DFT results

## Hf4S2Se5Te (No. 156)
DFT (r2SCAN) results
remark: doubtful: it includes the strain energy of another functional's geometry
formation energy: -1.55 eV per atom

## sodium lithium gold iodide NaLi2AuI4 (No. 121)
DFT (LDA) results
formation energy: -1.13 eV per atom

## Au3Ni intermetallic (No. 194)
DFT (r2SCAN) results
formation energy: 0.11 eV per atom

## SrCO3 (No. 12)
hybrid DFT (HSE06) results
formation energy: -2.35 eV per atom
experiment: SrCO3 (Pnma): formation enthalpy -1218.4 kJ/mol (298 K)

## calcium mercury oxide Ca2HgO3 (No. 166)
hybrid DFT (HSE06) results
formation energy: -2.18 eV per atom

## molybdenum nitride Mo4N3 (No. 139)
hybrid DFT (HSE06) results
formation energy: -0.11 eV per atom

## scandium aluminum oxide ScAlO3 (No. 161)
DFT (LDA) results
remark: doubtful: it includes the strain energy of another functional's geometry
formation energy: -3.75 eV per atom

## TaNi6Sn (P4/mmm)
DFT (r2SCAN) results
formation energy: -0.24 eV per atom

## SbGaPAs (No. 160)
LAK results
remark: doubtful: it includes the strain energy of another functional's geometry
formation energy: -0.03 eV per atom

## scandium indium aluminum oxide ScInAl2O6 (No. 164)
mBEEF results
formation energy: -3.06 eV per atom

## BaCaZnTe3 (Cmcm)
vdW-DF-cx results
remark: doubtful: it includes the strain energy of another functional's geometry
formation energy: -1.30 eV per atom

## aluminum gallium oxide AlGa3O4 (No. 5)
DFT (PBEsol) results
formation energy: -1.80 eV per atom